Simulation summary

When the band of the C-H stretch of CH bonded to two C and Hf (10 modes per cell) at the reacting site after the step O-H* + HfCp2Cl2 → O-Hf(C5H5)2Cl* + HCl on Q³ α-cristobalite SiO₂(101) surface (4.9 SiOH nm⁻²) (1.6 nm² cell) is calculated with rev-vdW-DF2 (remark: such values missed their lab check in r2SCAN+rVV10; the product may have lower forms), the intensity-weighted ⟨ν̃_harm⟩ is 3147 cm⁻¹.